First-principles data

[r2SCAN] BaIr2Al2 [I4/mmm]: rigidity modulus = 48 GPa, Young's modulus = 118 GPa
[r2SCAN+rVV10] InTl₃As₂ [P-1]: rigidity modulus = 11 GPa, Young's modulus = 30 GPa
[r2SCAN] Al₄LaCa [F-43m]: rigidity modulus = 41 GPa, Young's modulus = 102 GPa
[r2SCAN] ZrSb [P6₃/mmc]: rigidity modulus = 44 GPa, Young's modulus = 114 GPa
[r2SCAN] Fe₂TaLiH₆ [Fm-3m]: rigidity modulus = 70 GPa, Young's modulus = 181 GPa
[PBE] Sc₂SbS [R-3m]: rigidity modulus = 47 GPa, Young's modulus = 118 GPa
[r2SCAN] VZn [P4/nmm]: rigidity modulus = 67 GPa, Young's modulus = 171 GPa
[PBE] V₃Cr₂C₂H₄ [I4/mmm]: rigidity modulus = 118 GPa, Young's modulus = 293 GPa
[PBE] BiZrSc [Pmmn]: rigidity modulus = 20 GPa, Young's modulus = 56 GPa
[r2SCAN+rVV10] Cs3AuPb2Ge2 [Pmmn]: rigidity modulus = 6.8 GPa, Young's modulus = 18 GPa
[r2SCAN] C15 Co₂Ta [Fd-3m]: rigidity modulus = 101 GPa, Young's modulus = 264 GPa
[r2SCAN] ZrSe [P63/mmc], no spin: rigidity modulus = 65 GPa, Young's modulus = 165 GPa